DFT results

At the DFT-r2SCAN level, a N_Se-V_Se pair in 2H-WSe2 (space group No. 194) (2H polytype, at the measured lattice, charge 0, C1 but nearly C3v symmetry) shows an interatomic distance d_N–W from the defect N, averaged over 3 adjacent W atoms of 1.947 angstrom and a net spin magnetic moment of 1 Bohr magnetons.